Simulation summary

At the PBE+D3(BJ) level, WMoS3Se (P3m1) (-2.25% biaxial strain in the (0001) plane, other dimensions held) shows an energy difference ΔE with respect to the unstrained lattice of 17.37 meV/atom and a mean in-plane stress σ∥ (positive = tensile) of -6.953 GPa.

According to PBEsol, InO3Sc (C2/m, No. 12) has a ΔEf of -2.58 eV per atom.